Computed values

- SiH3SiH2 adsorbed on Mo(321) precovered with 10.8 F per nm², 1.11 nm² cell: optB88-vdW//rev-vdW-DF2 (remark: the same calculation in rev-vdW-DF2 missed its lab check on clean surfaces; an adsorbed state may be short-lived; an adsorbate has partly split) change in adsorption energy relative to the clean surface (positive = weaker binding) 2.31 eV
- Ir(EtCp)(chd) adsorbed on Ir(211) precovered with 7.7 NH per nm², 1.82 nm² cell, chd: 1,3-cyclohexadiene: RPBE//rev-vdW-DF2 (remark: the same calculation in rev-vdW-DF2 missed its lab check on clean surfaces; an adsorbate's ring lies on the surface, and has nearly left its metal; it binds differently on the clean surface) change in adsorption energy relative to the clean surface (positive = weaker binding) 3.95 eV
- Rh(cod)Cp adsorbed on Rh(211) precovered with 7.9 NH per nm², 1.78 nm² cell, cod: 1,5-cyclooctadiene: r2SCAN+rVV10//rev-vdW-DF2 (remark: the same calculation in rev-vdW-DF2 missed its lab check on clean surfaces; the slab's lower magnetic state isn't used; it binds differently on the clean surface) change in adsorption energy relative to the clean surface (positive = weaker binding) 2.48 eV
- atomic N adsorbed on Ru(0001) precovered with 0.6 cymene per nm², 1.59 nm² cell, cymene: p-cymene: RPBE//rev-vdW-DF2 (remark: the same calculation in rev-vdW-DF2 missed its lab check on clean surfaces; the clean surface's cell may differ in width) change in adsorption energy relative to the clean surface (positive = weaker binding) -0.05 eV
- SiH3SiHSiH3 adsorbed on Si-terminated Mo3Si(110) precovered with 8.9 Si per nm², 1.35 nm² cell: r2SCAN+rVV10//rev-vdW-DF2 (remark: the same calculation in rev-vdW-DF2 missed its lab check on clean surfaces; an adsorbate has partly split) change in adsorption energy relative to the clean surface (positive = weaker binding) 1.12 eV